Calculated properties

* P<sub>2</sub>PtSi<sub>2</sub> in C2/c: HSE06 hybrid DFT calculated VBM–CBM gap 0.00 eV
* AcLa<sub>2</sub>Po<sub>3</sub> in P-3m1: r2SCAN meta-GGA hyperbolic window width ΔE 0.00 eV, chroma in the L*a*b* color space 22, lightness index L* 44, a* 21, CIELAB yellow-blue coordinate b* -6, smallest principal plasma frequency ħω_p 4.37 eV
* Hf<sub>4</sub>IrPt<sub>3</sub>Sn<sub>4</sub>(100) surface in P-43m: r2SCAN meta-GGA surface energy 1.81 J/m2
* N<sub>8</sub>Ta<sub>3</sub>Ti<sub>4</sub> in P4<sub>3</sub>32: r2SCAN meta-GGA density ρ 9.04 g cm⁻³, E<sub>coh</sub> per atom 6.99 eV per atom, DOS at the Fermi level 0.419 per eV per atom
* Al<sub>2</sub>O<sub>13</sub>V<sub>4</sub> in C2/m: r2SCAN+U net magnetic moment μ 0.00 μ_B/atom
* Co2Ga2GeO8 in C2/m, temperature: 300: Boltzmann equation in the hybrid HSE06 average lattice thermal conductivity at 300 K (HSE06) 28.8 W m⁻¹ K⁻¹, smallest principal value of the HSE06 BTE lattice thermal conductivity tensor at 300 K 16.54 W m⁻¹ K⁻¹, lattice thermal conductivity anisotropy ratio κ<sub>max</sub>/κ<sub>min</sub> at 300 K (BTE, HSE06) 2.90, HSE06-BTE average phonon linewidth normalized by frequency at 300 K 0.77 %, coherence (tunnelling) conductivity normalised to total κ<sub>L</sub> at 300 K (HSE06 + BTE) 0.85 %
* S<sub>14</sub>Se<sub>10</sub>Te<sub>6</sub>W<sub>15</sub> in Cm: an independent-particle absorption spectrum (r2SCAN, shifted to HSE06's gap) calculated absorption onset offset E<sub>onset</sub> − E<sub>g</sub> 1.18 eV, Δn(589 nm) 1.085, real refractive index (589 nm) 4.27
* Mn<sub>3</sub>Pt(20-21) surface in P6<sub>3</sub>/mmc: r2SCAN meta-GGA work function 4.37 eV
* O<sub>12</sub>Ti<sub>3</sub>W<sub>2</sub>(010) surface in Pbcn: r2SCAN meta-GGA (remark: perhaps lowered by a distortion) surface energy 0.72 J/m2
* BO<sub>4</sub>V in I-4: r2SCAN meta-GGA density ρ 2.48 g cm⁻³, E<sub>hull</sub> (compound itself excluded from the hull) 17 meV/atom, E<sub>coh</sub> per atom 6.19 eV per atom
* B<sub>12</sub>LiMg<sub>5</sub> in P6/mmm: r2SCAN meta-GGA net magnetic moment μ 0.00 μ_B/atom
* Bi<sub>2</sub>Ga<sub>3</sub>InNa<sub>4</sub>Sb<sub>14</sub> in Pm, temperature: 600, bands: hse06, carriers: electrons, doping: 19: strained cells' levels (r2SCAN, without spin-orbit coupling) deformation potential Ξ of the conduction band 3.1 eV
* DyErNi<sub>3</sub>OP<sub>3</sub> in P4/nmm: r2SCAN meta-GGA average volume per atom 14.1 Å3/atom
* S<sub>8</sub>WZr<sub>3</sub> in P312: TASK calculated E<sub>g</sub>^dir − E<sub>g</sub> (TASK) 0.40 eV
* B1 Cu2 In1 S4 in No. 82: HSE06 hybrid DFT calculated VBM–CBM gap 2.46 eV
* CaMo<sub>2</sub>O<sub>4</sub> in P-1: HSE06 hybrid DFT calculated E<sub>g</sub>^dir 1.97 eV, density ρ 5.85 g cm⁻³, E<sub>hull</sub> (compound itself excluded from the hull) -6 meV/atom
* spinel GeNi<sub>2</sub>O<sub>4</sub>: r2SCAN+U maximum local magnetic moment 1.70 μ_B, magnetization 0.00 T, ferromagnetic stabilization energy relative to the lowest competing magnetic order -3 meV per magnetic atom; vs measured: ordered moment 2.2 μB (cubic, for Ni, 4.2 K)
* MgScZn<sub>2</sub>(331) surface in Fm-3m: r2SCAN meta-GGA work function 3.94 eV
* C<sub>6</sub>LiSi<sub>6</sub> in P3m1: r2SCAN meta-GGA ΔE<sub>f</sub> -0.25 eV per atom
* AgHg2AlTe4 in I-42m: r2SCAN+rVV10 average volume per atom 32.4 Å3/atom
* Co<sub>4</sub>FeMn in P3m1: r2SCAN meta-GGA ΔE<sub>f</sub> -0.14 eV per atom
* CsAgCuVTe4 in Pna21, temperature: 300: r2SCAN+rVV10 r2SCAN Boltzmann-transport lattice thermal conductivity κ<sub>l</sub> along the best-conducting direction at 300 K 0.48 W m⁻¹ K⁻¹, κ<sub>L</sub> (avg., isotopically pure, 300 K, r2SCAN-BTE) 0.40 W m⁻¹ K⁻¹, τ<sub>4ph</sub>⁻¹/τ<sub>tot</sub>⁻¹ for heat-carrying modes (r2SCAN-BTE, T = 300 K) 17.1 %, κ-weighted median phonon MFP (r2SCAN, BTE, 300 K) 12.9 nm, a-axis lattice thermal conductivity at 300 K (r2SCAN, phonon BTE) 0.44 W m⁻¹ K⁻¹, lattice contribution to the thermal conductivity along b at 300 K (Boltzmann transport, r2SCAN meta-GGA) 0.25 W m⁻¹ K⁻¹
* AgMnO<sub>5</sub>V in Pbam: r2SCAN+U ΔE<sub>f</sub> -1.71 eV per atom
* Cu<sub>3</sub>ScSe<sub>3</sub> in R-3, temperature: 300, bands: hse06, carriers: electrons, doping: 19: strained cells' levels (r2SCAN, without spin-orbit coupling) deformation potential Ξ of the conduction band 1.8 eV